MS1 predicts that a neutral Mn vacancy defect (Vac_Mn) (next to 4 Nb and 4 Ta) in TaNb₂Mn₃ [No. 123] (24-atom supercell, elemental reference states) (remark: doubtful: it includes the strain energy of another functional's geometry) has a formation energy of 2.43 eV. r2SCAN meta-GGA predicts that the VIrCoAl(110) surface [No. 216] (film thickness 8.3 Å) (remark: doubtful) has a density of states within about 0.2 eV of the Fermi level of 0.498 states/eV per atom, a spin polarisation near the Fermi level of 12.98 % and a largest spin moment on one atom of 1.398 μB.